{"compound": "Zn4Mg2Se3Te3", "space_group": "Cm", "system": "iodine on the tellurium site (next to 4 Zn), 1 out of 9", "method": "hybrid DFT (HSE06)", "calculated widest gap near the Fermi level [eV]": 2.108, "calculated gap between filled and empty levels [eV]": 0.000}
{"compound": "WLa2O6", "space_group": "P21/c", "system": "neutral hydrogen in an interstitial position, 36 atoms per supercell", "method": "CAM-B3LYP", "remark": "doubtful", "calculated widest gap near the Fermi level [eV]": 4.547}
{"compound": "CoTeBr", "space_group": "C2/m", "system": "neutral Co-on-Te antisite, 36-atom cell", "method": "r²SCAN+rVV10", "remark": "doubtful", "calculated widest gap near the Fermi level [eV]": 0.465, "calculated gap between filled and empty levels [eV]": 0.465}
{"compound": "sodalite-type Al6Ca4O13", "method": "HSE12s", "calculated widest gap near the Fermi level [eV]": 5.830, "calculated gap between filled and empty levels [eV]": 5.830}